{"formula": "InNaSe₆TeZr", "sg": "C2", "xc": "r2SCAN+rVV10", "net magnetization [Bohr magnetons per atom]": 0.00}
{"formula": "Fe₂K₃NaO₈", "sg": "C2/c", "xc": "r²SCAN", "net magnetization [Bohr magnetons per atom]": 0.00}
{"formula": "AlPtY", "sg": "Pnma", "xc": "r²SCAN", "net magnetization [Bohr magnetons per atom]": 0.00}
{"formula": "N₆Pb₂Sr₇Ta₂", "sg": "C2", "xc": "r2SCANh", "net magnetization [Bohr magnetons per atom]": 0.00}
{"formula": "La2ZnTiO6", "sg": "P21/c", "xc": "r²SCAN", "net magnetization [Bohr magnetons per atom]": 0.00}
{"formula": "CoN₂Sr₂", "sg": "I4/mmm", "xc": "r²SCAN", "net magnetization [Bohr magnetons per atom]": 0.00}
{"formula": "Mg₃O₄Zn", "sg": "I4̄3m", "xc": "r²SCAN", "net magnetization [Bohr magnetons per atom]": 0.00}
{"formula": "Sn5As6", "sg": "P-3m1", "xc": "r²SCAN", "net magnetization [Bohr magnetons per atom]": 0.00}
{"formula": "BaCu2Se2", "sg": "I4/mmm", "xc": "r²SCAN", "net magnetization [Bohr magnetons per atom]": 0.00}
{"formula": "Ac₅NaSe₈", "sg": "I4̄", "xc": "r2SCAN+rVV10", "net magnetization [Bohr magnetons per atom]": 0.00}
{"formula": "C₂Pt₂Ti₃", "sg": "P3̄m1", "xc": "r²SCAN", "net magnetization [Bohr magnetons per atom]": 0.00}
{"formula": "BaCaMg₂N₆Nb₂", "sg": "Pmmn", "xc": "r²SCAN", "net magnetization [Bohr magnetons per atom]": 0.00}